Compound, Case, Functional, Bader charge of Mo (ground state) [e], "Bader charge of Mo (with the core hole, counting its charge) [e]"
"Mo(110)-(2×1)-O (θ = 1/2, 3-fold hollow sites)", "surface Mo atom (bonded to O and 10 Mo, and to F of the adsorbate; 1.1 Å below the adsorbate-free surface's top heavy atom) beside intact adsorbed BF3, surface concentration Γ = 0.89 nm⁻²", r²SCAN on r²SCAN+rVV10 geometries, 0.43, 0.00